Calculated properties

Task: estimate the PBEsol result for monoclinic K₂N₂F (space group C2/m).
Answer: reflectance R at λ = 589 nm 0.445 %, n at 589 nm 1.036, imaginary refractive index (589 nm) 0.131, n at 193 nm 1.623 and imaginary refractive index (193 nm) 0.119

Task: estimate the PBEsol result for Zr5MoSi4 (space group P4/m).
Answer: reflectance R at λ = 589 nm 52.04 %, n at 589 nm 3.376, imaginary refractive index (589 nm) 3.001, n at 193 nm 2.052 and imaginary refractive index (193 nm) 2.520

Q: What does PBEsol give for hexagonal Pd₃Sn (space group P6₃/mmc) (same cell size and shape as Ag₃Sn)?
A: The reflectance R at λ = 589 nm is 63.36 %, the n at 589 nm is 2.145, the imaginary refractive index (589 nm) is 3.677, the n at 193 nm is 1.119 and the imaginary refractive index (193 nm) is 1.641.

Q: What does r2SCAN give for rhombohedral Ag₃GeF₇ (space group R3m)?
A: The reflectance R at λ = 589 nm is 8.795 %, the n at 589 nm is 1.836, the imaginary refractive index (589 nm) is 0.097, the n at 193 nm is 1.687 and the imaginary refractive index (193 nm) is 0.256.